DFT results

- AgCuZnGeTe4 in I-4, no. 82, gold-for-silver substitution, 1 in 4: WC (remark: doubtful: it includes the strain energy of another functional's geometry) substitution energy 0.31 eV
- Ti2Si3 in P63/mmc, no. 194, neutral silicon vacancy (7-fold site), 40-atom cell: mBEEF density of states N(E) averaged over approximately E_F ± 0.4 eV 0.527 states/eV per atom